First-principles data

Ta2O5 (amorphous), reaction Ta-O + NH3 → Ta-NH2 + H-O of one molecule with one Ta-O bond, in the pre-reactive complex formed at one typical 2.13 Å bond, where the Ta to be attacked has 6 O neighbours in the host and the leaving O binds 3 Ta at 98° and 147° to that bond by r2SCAN+rVV10 (remark: a learned potential made the glass) -> Ta(attacked)–O(leaving) distance 2.13 Å, interatomic distance from the attacked Ta center to the N of the reacting molecule 2.12 Å, N–H distance (N from the molecule, H the transferred atom) 1.03 Å, internuclear distance r from the migrating H to the leaving-group O 3.15 Å